Calculated properties

Calculations on gaseous Ir(PF3) (name: (trifluorophosphine)iridium) with r2SCAN-D4//ωB97X-D3(BJ) (remark: not checked against measurements; includes a large, rough spin-orbit shift) yield an electron affinity (vertical) of 1.03 eV. With r2SCAN+rVV10//rev-vdW-DF2, we obtain for tmeda adsorbed on Ni/Si-terminated NiSi(111) (tmeda: tetramethylethylenediamine) (remark: the same calculation in rev-vdW-DF2 missed its lab check) an adsorbate binding energy (negative = attractive) of -1.97 eV and a reaction energy to form it from the gases CH₄, NH₃ and H₂ of 4.51 eV. Calculations on YRuB₂ [Pnma, #62] (r2SCAN-optimized geometry with lattice parameters b < a < c) with HSE06 + Boltzmann transport with a constant mean free path (remark: not checked against measurements) yield a transverse orbital magnetoresistance ratio averaged over three axes for field times mean free path of 100 T nm of 1.9 %, a transverse orbital magnetoresistance ratio averaged over three axes for field times mean free path of 1000 T nm of 59 %, an orbital Δρ∥/ρ0 averaged over three axes at Bℓ = 100 T·nm of 0.81 % and an orbital Δρ∥/ρ0 averaged over three axes at Bℓ = 1000 T·nm of 16 %. With hybrid DFT (HSE06), we obtain for Ru at an interstitial site in 2H-MoSe₂ (remark: a lower state may be missing; a charge may not be stable; this method missed its lab check on levels) a zero-phonon line energy E_ZPL for capture of an electron by the defect with charge +1 of 0.82 eV, a relaxation energy for electron capture in charge state +1 of 0.09 eV, a mean phonon energy of the q → q − 1 electron-capture transition with q = +1 of 26 meV, a lower-bound estimate of the Huang–Rhys parameter S for electron trapping in charge state +1 of 3.4, a classical NMP barrier (e⁻ capture, initial charge state +1) of 1.46 eV and an emission maximum assuming radiative electron capture by a center of charge +1 of 0.73 eV. With DFT (PBEsol), we obtain for polar orthorhombic (space group No. 29) ZrO₂ co-substituted with Y (6.25% of cation sites) and Si (3.12% of cation sites) plus compensating O-site vacancies (1.56% of O sites) (σ = 0, Zr₂₉Y₂SiO₆₃ SQS (one configuration), monodomain, direction 1 = longest axis, direction 3 = +P defined from the fluorite structure) (remark: not checked against measurements) a stiffness tensor element c44 of 65 GPa, a stiffness tensor element c55 of 62 GPa and a stiffness tensor element c66 of 98 GPa. Calculations on substitutional As on the P site in zinc blende GaP [F4̄3m, #216] (charge q = 0, n_def = 1×10²⁰ cm⁻³) with PBEsol (partly with r2SCAN force constants) + T-matrix and Boltzmann transport (remark: the same calculation in r2SCAN missed its lab check) yield a κL (300 K, defect mass perturbation only) of 66.3 W m-1 K-1 and a phonon thermal conductivity at 300 K with defect-induced force-constant changes but no mass difference of 93.0 W m-1 K-1. Calculations on GaN [P6₃mc, #186] (wurtzite, equibiaxial tensile strain in the (0001) plane, out-of-plane stress relaxed) with DFT (r2SCAN) yield a volumetric strain under a biaxial strain of 0.8% of 1.2 %, a volumetric strain under a biaxial strain of 2% of 3.0 %, a volumetric strain under a biaxial strain of 4% of 6.1 %, a volumetric strain under a biaxial strain of 6% of 9.2 %, a volumetric strain under a biaxial strain of 8% of 12.2 % and a volumetric strain under a biaxial strain of 10% of 15.1 %. Calculations on a 3-atom Ir cluster on Pt(111) (unreacted with the surface) with RPBE (remark: the same calculation in r2SCAN+rVV10 missed its lab check) yield an energy of the heaped or upright form less the flat-lying form of 0.79 eV. Calculations on HfCl4 adsorbed on amorphous HfO2 with 6.7 OH per nm² (coverage 0.84 per nm², intact) with HSE06-D3//r2SCAN+rVV10 (remark: not checked against measurements; one small patch, and a learned potential made the glass) yield an electronic adsorption energy ΔE_ads, exothermic negative of -3.03 eV. With ωB97M-V//ωB97X-D3(BJ), we obtain for the vapor-phase ligand metathesis of MoO₂Br₂ with AlI₃ giving MoO₂BrI and AlBrI₂ (remark: not checked against measurements) a ΔH_rxn at 298 K of -5.0 kJ mol⁻¹, a reaction free energy ΔG at 100 °C and 1 bar of -10.8 kJ mol⁻¹, a reaction free energy ΔG at 200 °C and 1 bar of -12.4 kJ mol⁻¹, a reaction free energy ΔG at 300 °C and 1 bar of -14.0 kJ mol⁻¹ and a reaction free energy ΔG at 400 °C and 1 bar of -15.6 kJ mol⁻¹. Calculations on Al/Ir-terminated IrAl(110) with one Ir atom 0.3 Å below the surface replaced by Ta with RPBE on rescaled rev-vdW-DF2 geometries (remark: the same calculation in rev-vdW-DF2 missed its lab check on pure metals) yield a substitutional energy of Ta at the Ir site (μ_Ta and μ_Ir from the pure solids) of 1.40 eV and an energy change on moving the impurity to this site from an equivalent site 4.4 Å below the surface of -1.42 eV. With hybrid DFT (HSE06), we obtain for LaAuSb [P6₃/mmc, #194] (after r2SCAN structural relaxation) (remark: without dispersion, so weakly bound layers or chains may lie too far apart; its Fermi surface is small, so slight doping could change this greatly; this method found a gap on its coarse mesh, which may be false) a Sharvin conductance per unit area through the (0001) plane of 0.0115 ×10¹⁵ S/m², a Sharvin conductance per unit area through the (101̄0) plane of 0.0169 ×10¹⁵ S/m², a Sharvin conductance per unit area through the (112̄0) plane of 0.0169 ×10¹⁵ S/m² and a Sharvin conductance per unit area through the (101̄1) plane of 0.0168 ×10¹⁵ S/m². With DFT (PBEsol), we obtain for substitutional N on the O site neighboring an O monovacancy in wurtzite BeO [P6₃mc, #186] (in the lowest-energy configuration along its migration path) (remark: a rival form or path lies close; not checked against measurements) a trace of the relaxation volume tensor for q = +1, EF at the VBM of 6.7 Å^3 and a relaxation volume ΔV_rel of the +1 charge state, Fermi energy at the conduction band edge of 14.4 Å^3. With r2SCAN+rVV10, we obtain for a freestanding rutile-type TiO₂ (P42/mnm) nanosheet with (101) faces and a thickness of 10 cation layers (nothing adsorbed on either face) (remark: not checked against measurements) a layer-averaged bond length for cation layer 1 (layer 1 outermost, both faces averaged) of 1.877 Å, a layer-averaged bond length for cation layer 2 (layer 1 outermost, both faces averaged) of 1.944 Å, a layer-averaged bond length for cation layer 3 (layer 1 outermost, both faces averaged) of 1.953 Å, a layer-averaged bond length for cation layer 4 (layer 1 outermost, both faces averaged) of 1.952 Å and a layer-averaged bond length for cation layer 5 (layer 1 outermost, both faces averaged) of 1.954 Å. Calculations on the gas-phase ion-pair formation e⁻ + SnCp → Sn⁺ + Cp⁻ + e⁻ with B2GP-PLYP-D3(BJ)//ωB97X-D3(BJ) (remark: not checked against measurements) yield a thermochemical threshold Eth(0 K) of 7.75 eV. With LAK on r2SCAN geometries, we obtain for a Ga atom (bonded to 4 O; 2.88 Å from the defect) at interstitial H (charge -1; as H on metal; nearest metals In at 1.8 Å, Zn at 2.0 Å, Ga at 2.9 Å, Ga at 3.0 Å and Ga at 3.2 Å) in non-crystalline InGaZnO₄ (remark: such values missed their lab check; a learned potential made the glass; usually not the lowest form at this charge; includes a lasting rearrangement of the glass) a quadrupole interaction constant C_Q of the ⁷¹Ga nucleus of 13.3 MHz. Calculations on H₃PO₄-assisted hydrolysis of the Si–O bond in Si(OH)₃-OTi(OH)₃ (titanium silicate cluster model) in aqueous solution (with 3 extra explicit water molecules and 1 M etchant, via an associative route) with LC-ωPBE-D3(BJ)/SMD//B3LYP-D4 (remark: this method missed its lab check; the change with temperature is unreliable; the metal has fewer neighbors than in many solids, so may react far more easily than its film; the metal may hold too few waters; forms with a further bridge, which can be much lower, were left out) yield a log10 of the pseudo-first-order Eyring rate constant per bond in s⁻¹ at 80 °C and 1 mol/L etchant of -1.4 and a log10 of the pseudo-first-order Eyring rate constant per bond in s⁻¹ at 160 °C and 1 mol/L etchant of -1.1. Calculations on interstitial H in h-BN [P63/mmc] (at the measured lattice, charge 0, spin 1/2, about C3v symmetry) with r2SCAN on HSE06 geometries (remark: this charge is never the stable one) yield a total spin population on the B atoms of 0.07 electrons, a total spin population on the H atoms of 0.42 electrons and a total spin population on the N atoms of 0.50 electrons. Calculations on CHF3 adsorbed on β-Si3N4(0001) with 6.0 NH2 and 6.0 NH per nm² (coverage 0.67 per nm², intact) with r2SCAN+rVV10 yield a shortest non-bonded adsorbate C to surface N distance of 3.18 Å, a largest adsorption-induced change in C-F bond length of 0.006 Å and a largest adsorption-induced change in C-H bond length of -0.004 Å. With DFT (PBEsol), we obtain for a vacancy on the hcp Ru(101̄2) surface (in a larger cell of 128 sites, ideal cut, lowest-energy termination) (remark: not checked against measurements) a formation energy relative to the bulk of 0.80 eV. With HSE06 on r2SCAN+rVV10 geometries, we obtain for magnesium-doped ZrO₂, monoclinic P21/c polymorph, 6.25% cation-site substitution, 3.12% of O sites vacant as compensation (relaxed lattice parameters and positions (zero stress), one Zr₃₀Mg₂O₆₂ SQS, no configurational averaging) (remark: not checked against measurements) an energy of the highest filled state with respect to the polar Pca2_1 phase's, with the anions as the alignment reference of -0.11 eV and a conduction-band offset relative to the polar Pca21 phase (anion-aligned) of -0.20 eV. With PBE0-D3(BJ)//ωB97X-D3(BJ), we obtain for the gas-phase dissociation Ta(NtBu)F → TaF + NtBu (remark: not checked against measurements) a D_0 of 5.92 eV. Calculations on a Zn atom (bonded to 4 O; to 5 O without the defect; 2.28 Å from the defect) at an O vacancy (charge +2; the missing O was bonded to 2 In and 2 Zn; nearest metals In at 2.0 Å, Zn at 2.3 Å, Zn at 2.3 Å, In at 3.0 Å and Zn at 3.4 Å) in amorphous In-Ga-Zn oxide (In:Ga:Zn = 3:1:1) with HSE06 on r2SCAN geometries (remark: such values missed their lab check; a learned potential made the glass; includes a lasting rearrangement of the glass) yield a C_Q (e²qQ/h) of ⁶⁷Zn of 21.6 MHz. With optB88-vdW//r2SCAN+rVV10, we obtain for the reaction MoCl5 → MoCl4* + Cl* at a full inhibitor layer of N,N-dimethylaniline (bound by PhNMe2 → C8H10N* + ½ H2; 2.0 per nm²) on Mo(110) (clean surface) (cell footprint 1.54 nm²) (remark: not checked against measurements) a ΔEr for forming the adsorbed products from the non-interacting reactants of -2.42 eV. Calculations on the reaction Si-O + HF → Si-F + H-O of one molecule with one Si-O bond in glassy MgSiO₃ (at one 1.61 Å bond picked as typical, with the attacked Si bonded to 4 O, and the leaving O to 2 Si and 1 Mg at angles of 126° and 130° to the bond, in the product) with r2SCAN+rVV10 (remark: a learned potential made the glass; other bonds change too; the attacked bond doesn't fully break) yield a q_Bader(attacked Si) of 3.28 e, a leaving O Bader charge of -1.49 e, a q_Bader(F of the molecule) of -0.87 e and a q_Bader(transferred H) of 0.65 e. Calculations on a Ga atom (bonded to 5 O; 3.90 Å from the defect) at an O vacancy holding one H (charge -1; as H on metal; the missing O was bonded to 1 In and 2 Ga; nearest metals Ga at 1.7 Å, Ga at 1.9 Å, In at 2.0 Å, In at 3.2 Å and Ga at 3.2 Å) in a-InGaO (In:Ga = 3:1) with HSE06 on r2SCAN geometries (remark: such values missed their lab check; a learned potential made the glass; it may ionize in a larger cell; metals trap two of the electrons, and in HSE06 such forms are almost never as stable as charge +1) yield a quadrupole interaction constant C_Q of the ⁷¹Ga nucleus of 9.4 MHz. With RPBE//r2SCAN+rVV10, we obtain for the reaction Mo(NMe2)4 → Mo(NMe2)3* + NMe2* (Mo(NMe2)4 = tetrakis(dimethylamido)molybdenum) on bare C54 TiSi₂(001) surface (cell footprint 1.57 nm²) (remark: not checked against measurements; a structure isn't fully relaxed; other bonds change too; the slab has a lower form) an adsorbed-product state energy with respect to the isolated reactants (with annealing of the surface) of -1.06 eV. Calculations on hafnium replacing carbon at the intrinsic stacking fault on the (111) plane in C [Fd3̄m, #227] (net charge 0, measured from its energy on the bulk site) with r2SCAN (VASP) (remark: not checked against measurements) yield a relative energy of the site with local hexagonal stacking at a distance of 0.3 Å from the middle of the fault of -1.038 eV, a relative energy of the site with local hexagonal stacking at a distance of 1.8 Å from the middle of the fault of -0.140 eV, a segregation energy in a cubic-stacked layer 2.3 Å from the fault centre of -0.735 eV, a segregation energy in a cubic-stacked layer 3.9 Å from the fault centre of 0.243 eV and a segregation energy in a cubic-stacked layer 10.1 Å from the fault centre of 0.000 eV. With rev-vdW-DF2, we obtain for a 6-atom W cluster on α-cristobalite SiO2(101) with 4.9 NH2 per nm² (lowest form found, unreacted with the surface) (remark: the same calculation in r2SCAN+rVV10 missed its lab check; may include a change of the surface itself; rests on an intact structure that is metastable against reacting with the surface; the surface is metastable, as it has a lower form) a −E_form per atom of the adsorbed cluster, relative to isolated adatoms (positive = stable) of 4.21 eV, an adatom detachment energy (one atom, final state an isolated adatom) of 5.39 eV, an energy per metal atom referenced to the bulk phase of the metal of 3.29 eV, a binding energy per atom relative to free atoms (positive = bound) of 5.44 eV, a fragmentation energy into adsorbed clusters of 4 and 2 atoms of 6.18 eV and a fragmentation energy into adsorbed clusters of 3 and 3 atoms of 6.43 eV. Calculations on a Zn atom (bonded to 5 O; 3.84 Å from the defect) at interstitial H (charge -1; as H on metal; nearest metals Zn at 1.7 Å, Zn at 1.7 Å, Zn at 2.5 Å, Zn at 2.7 Å and Zn at 2.8 Å) in a-InZnO (In:Zn = 1:3) with DFT (r2SCAN) (remark: such values missed their lab check; a learned potential made the glass; usually not the lowest form at this charge) yield a C_Q (e²qQ/h) of ⁶⁷Zn of 18.1 MHz and a ηQ of 0.76. Calculations on an F atom (in a molecule with no bond to the surface; bonded to Cl; F-Cl 1.66 Å) of intact adsorbed ClF3 on Ir(111) surface with a 1/4 ML (2×2) oxygen overlayer in fcc hollow sites (areal coverage of 0.98 per square nanometer) with r2SCAN+rVV10 (remark: partly dissociated, with a bond stretched by over 18%; at best metastable, as a reacted form is lower) yield a height along the surface normal, measured from the adsorbate-free slab's topmost heavy atom of 2.7 Å. Calculations on an In atom (neighbours O at 2.05, 2.16, 2.16, 2.21 and 2.38 Å; nearest metal Zn at 3.19 Å; 2.38 Å from the defect) at an O vacancy (charge +2; the missing O was bonded to 3 In and 1 Ga; nearest metals In at 2.0 Å, In at 2.4 Å, In at 2.7 Å, Ga at 2.9 Å and In at 3.2 Å) in amorphous 4:2:3 indium-gallium-zinc oxide with LAK on r2SCAN geometries (remark: such values missed their lab check, which had only other elements; a learned potential made the glass; the sign means little, as η is near 1) yield a ¹¹⁵In NMR quadrupolar coupling parameter C_Q of -272 MHz and a ηQ of 0.91.